DFT results

1. AgNi (space group I4_1/amd): PET-OMat-S (machine-learned potential) volume 14.1 Å³/atom